Simulation summary

[DD-RSH-CAM] Sc2GeSe4 [Fd-3m, no. 227], Ga_Ge (remark: further charges may be stable): transition level above valence band (+1/-1) = 0.83 eV, transition level below conduction band (+1/-1) = 0.44 eV
[r2SCAN with HSE06 band edges] Hf3O3N2 [Cm], O vacancy, site 2a at 0.91 0 0.82: transition level above valence band (+1/0) = 2.59 eV, transition level below conduction band (+1/0) = 1.96 eV
[r2SCAN meta-GGA] amorphous Hf33.33O66.67 (at.%), Pd_Hf, ⟨…⟩ over sites (remark: the same calculation in HSE06 failed its lab check; a learned potential made the glass): transition level above valence band (-1/-2) = 1.36 eV, transition level above valence band (-2/-3) = 2.72 eV, transition level above valence band (-3/-4) = 2.87 eV
[HSE06 hybrid DFT] CaBr2·6H2O [P321], Tm on Ca's site (remark: 4f levels left out): transition level above valence band (+1/-1) = 3.58 eV, transition level below conduction band (+1/-1) = 1.79 eV
[HSE06 hybrid DFT] Ag2BiSbSe4 [Imma, no. 74], Te_Sb (remark: further charges may be stable): transition level above valence band (+1/0) = 0.35 eV, transition level below conduction band (+1/0) = 0.31 eV
[r2SCAN with HSE06 band edges] tetragonal perovskite barium titanate, Co_Ti (remark: By its imaginary polar vibration the perfect crystal would distort at 0 K, and these numbers are for the undistorted form): transition level above valence band (0/-1) = 1.02 eV, transition level below conduction band (0/-1) = 2.29 eV, transition level above valence band (-1/-2) = 1.66 eV, transition level below conduction band (-1/-2) = 1.65 eV, transition level above valence band (-2/-3) = 3.06 eV, transition level below conduction band (-2/-3) = 0.25 eV
[HSE06 hybrid DFT] ordered Mg0.25Zn0.75O [Pmn2_1, no. 31], Vac_Mg: transition level above valence band (+2/+1) = 0.69 eV, transition level below conduction band (+2/+1) = 2.52 eV
[HSE06 hybrid DFT] pyrochlore lanthanum hafnate [Fd-3m, no. 227], Vac_Hf: transition level above valence band (+4/+3) = 1.12 eV
[HSE06 hybrid DFT] ordered GaSb0.5As0.5 [I-42d, no. 122], O_As: transition level above valence band (+1/-1) = 0.42 eV, transition level below conduction band (+1/-1) = 0.64 eV
[r2SCAN with HSE06 band edges] Ag2VO2(AsO4) [P-1, no. 2], Va_O, Wyck. 2i, x/a = 0.4, y/b = 0.62, z/c = 0.31 (remark: further charges may be stable): transition level above valence band (+2/0) = 1.03 eV, transition level below conduction band (+2/0) = 1.88 eV
[HSE06 hybrid DFT] amorphous Ti33.33O66.67 (at.%), Pt_i, ⟨…⟩ over sites (remark: this method failed its lab check; a learned potential made the glass): transition level above valence band (+4/+3) = 1.76 eV, transition level below conduction band (+4/+3) = 2.49 eV, transition level above valence band (+3/+2) = 1.48 eV, transition level below conduction band (+3/+2) = 2.76 eV, transition level above valence band (+2/+1) = 3.44 eV, transition level below conduction band (+2/+1) = 0.81 eV
[HSE06 hybrid DFT] half-Heusler TbPtSb, Vac_Tb (remark: 4f levels left out): transition level above valence band (0/-1) = 0.01 eV, transition level below conduction band (0/-1) = 0.80 eV, transition level above valence band (-1/-2) = 0.05 eV, transition level below conduction band (-1/-2) = 0.77 eV, transition level above valence band (-2/-3) = 0.11 eV, transition level below conduction band (-2/-3) = 0.70 eV
[HSE06 hybrid DFT] half-Heusler ScAuSn [F-43m, no. 216], Vac_Sn: transition level above valence band (+1/0) = 0.01 eV, transition level below conduction band (+1/0) = 0.29 eV
[DD-RSH-CAM] SiAs4Se8 [F-43m], Si on As's site: transition level above valence band (+1/0) = 0.62 eV, transition level below conduction band (+1/0) = 0.38 eV, transition level above valence band (0/-1) = 0.78 eV, transition level below conduction band (0/-1) = 0.22 eV
[HSE06 hybrid DFT] silver bismuth sulfide [R-3m, no. 166], Vac_Bi: transition level above valence band (+1/-3) = 0.32 eV, transition level below conduction band (+1/-3) = 0.79 eV
[HSE06 hybrid DFT] Cu10Te4S13 [Cm], Sb on Te's site, site 2a at 0.21 0 0.53: transition level above valence band (0/-1) = 0.07 eV, transition level below conduction band (0/-1) = 1.18 eV
[r2SCAN with HSE06 band edges] orthorhombic barium indate, Cl_O, Wyckoff site 8c, atomic coordinates 0.14, 0.05, 0.47: transition level above valence band (+1/0) = 2.17 eV, transition level below conduction band (+1/0) = 0.02 eV, transition level above valence band (0/-1) = 2.17 eV, transition level below conduction band (0/-1) = 0.01 eV
[r2SCAN with HSE06 band edges] SrCaNF [R3m, no. 160], Co_Ca: transition level above valence band (+3/+2) = 0.47 eV
[r2SCAN with HSE06 band edges] ordered Ga0.875Al0.125P [F-43m, no. 216], Ga_i (remark: further charges may be stable): transition level above valence band (+3/+1) = 0.67 eV, transition level below conduction band (+3/+1) = 1.60 eV
[DD-RSH-CAM] BiRhSe [P2_13, no. 198], Vac_Se: transition level above valence band (+2/+1) = 0.01 eV, transition level below conduction band (+2/+1) = 0.52 eV, transition level above valence band (+1/0) = 0.05 eV, transition level below conduction band (+1/0) = 0.48 eV
[r2SCAN with HSE06 band edges] scheelite-type yttrium orthovanadate, vanadium interstitial: transition level above valence band (+5/+4) = 0.86 eV
[r2SCAN meta-GGA] glassy InGaZnO4, Cu-on-Ga substitution (Cu(Ga)), arithmetic mean over sites (remark: the same calculation in HSE06 failed its lab check; a learned potential made the glass): transition level above valence band (0/-1) = 0.78 eV, transition level above valence band (-1/-2) = 2.31 eV
[HSE06 hybrid DFT] AgGeSbO5 [C2/c, no. 15], Ag_Sb (remark: further charges may be stable): transition level above valence band (0/-1) = 1.03 eV, transition level below conduction band (0/-1) = 1.08 eV
[HSE06 hybrid DFT] 2H-MoS2 [P63/mmc], Li on Mo's site (remark: further charges may be stable): transition level above valence band (0/-1) = 0.13 eV, transition level below conduction band (0/-1) = 1.20 eV, transition level above valence band (-1/-2) = 0.90 eV, transition level below conduction band (-1/-2) = 0.43 eV
[DD-RSH-CAM] CdSnSbP [Cc], Nb on Sn's site: transition level above valence band (+1/0) = 0.02 eV, transition level below conduction band (+1/0) = 0.56 eV
[DD-RSH-CAM] KAgHfTe2Se [P2_1/m, no. 11], Vac_Te, 2e site (0.78, 0.25, 0.06) (remark: further charges may be stable): transition level above valence band (+2/0) = 0.11 eV, transition level below conduction band (+2/0) = 0.68 eV
[HSE06 hybrid DFT] CuAu-ordered InAlAs2 [P-4m2], interstitial Al (remark: further charges may be stable): transition level above valence band (+2/+1) = 0.92 eV, transition level below conduction band (+2/+1) = 0.61 eV
[DD-RSH-CAM] chalcopyrite CuBSe2 [I-42d, no. 122], Co_Cu: transition level above valence band (+1/0) = 1.64 eV, transition level below conduction band (+1/0) = 1.01 eV
[HSE06 hybrid DFT] HgCd2Te2Se [Cmc2_1, no. 36], Vac_Hg: transition level above valence band (+2/0) = 0.23 eV
[HSE06 hybrid DFT] ZrO2 [Pca21], Ru on Zr's site (remark: further charges may be stable): transition level above valence band (+3/+2) = 0.13 eV, transition level below conduction band (+3/+2) = 5.38 eV, transition level above valence band (+2/+1) = 0.54 eV, transition level below conduction band (+2/+1) = 4.97 eV, transition level above valence band (+1/0) = 1.88 eV, transition level below conduction band (+1/0) = 3.62 eV
[r2SCAN with HSE06 band edges] parawollastonite (CaSiO3) [P21/c], C on O's site, site 4e at 0.27 0.12 0.39: transition level above valence band (+4/+3) = 1.34 eV
[r2SCAN meta-GGA] rhombohedral lanthanum aluminate [R-3c, no. 167], N_O-Vac_O associate: transition level above valence band (+3/+2) = 0.24 eV, transition level above valence band (+2/+1) = 1.07 eV, transition level above valence band (+1/0) = 2.95 eV, transition level above valence band (0/-1) = 3.36 eV